We ran SCAN on ordered Hg$_{0.5}$Cd$_{0.5}$S$_{0.75}$Te$_{0.25}$ in Cm and found that its volume per atom is 27.6 Å^3/atom.
When Co$_4$Pd$_4$PtRu$_4$ in I4/m (cell parameters taken from Co$_4$Pd$_4$PtNi$_4$) is calculated with DFT (PBEsol), the average distance from each atom to its closest neighbor is 2.523 Å and the mean distance between the ruthenium site and the 12 closest atoms is 2.574 Å.
When InSn$_2$Sb$_3$ in Cmcm is calculated with hybrid DFT (HSE06), the DOS within ~0.4 eV of E$_F$ is 0.413 states/eV per atom.
When C30H20 in P-1 (at 1 GPa) is calculated with HISS, the calculated energy band gap is 2.22 eV.
When C$_8$O$_4$Te$_2$ in Pnnm (under biaxial strain of +3% in the (001) plane) is calculated with rVV10, the volume per atom is 16.7 Å^3/atom.
We ran mBEEF on NbIrCo$_2$ in Amm2 (+2% strain applied along the [010] axis) and found that its DOS within ~0.2 eV of E$_F$ is 0.735 states/eV per atom.
We ran DFT (r2SCAN) on Sc2AlSe in R3m (on the lattice of Sc2InSe) and found that its DOS within ~0.2 eV of E$_F$ is 0.643 states/eV per atom and its mean carrier speed at the Fermi energy is 3.081 10⁵ m/s.
We ran DFT (PBEsol) on Fe$_2$Rh$_8$Zn$_2$SnPb$_3$ in I4/mmm (-0.8% strain applied along the [001] axis) and found that its net magnetic moment μ is 0.50 μ_B/atom.
We ran hybrid DFT (HSE06) on PtS$_2$ (platinum disulphide) in P6$_3$mc and found that its calculated minimum vertical band gap is 1.927 eV and its harmonic average of the effective mass of holes over crystal directions is 1.348 mₑ.
When SnSb$_3$ in R-3m is calculated with DFT (r2SCAN), the a-axis length is 8.617 Å, the c-axis lattice parameter is 11.46 Å, the theoretical density is 6.544 g/cm3, the average distance from each atom to its closest neighbor is 2.902 Å and the shortest Sn–X distance (X any atom) is 2.981 Å.
We ran revTPSS on Ti$_4$InPbN$_2$ in P-6m2 (under biaxial strain of -3.6% in the (0001) plane) and found that its DOS within ~0.2 eV of E$_F$ is 0.543 states/eV per atom.
We ran MGGAC on TaTiCu in P4/nmm (on the lattice of HfTiCu) and found that its DOS within ~0.2 eV of E$_F$ is 1.140 states/eV per atom.
When CrVF$_6$ in R-3 is calculated with GAM, the net magnetic moment μ is 0.62 μ_B/atom.
When Pt4Te3Se5 in Pm is calculated with hybrid DFT (HSE06), the calculated energy band gap is 0.00 eV.
We ran PET-OMAD-S (machine-learned potential) on TeSe in P63/mmc and found that its E$_f$ is 0.14 eV atom⁻¹.
When GaB$_4$As$_3$PSb in P1 is calculated with DFT (LDA), the calculated minimum vertical band gap is 1.650 eV.